Calculated properties

orthorhombic ScCuGa2 (space group No. 63)
functional: r²SCAN
real part of the dielectric function at 633 nm: 0.25
imaginary part of the dielectric function at 633 nm: 19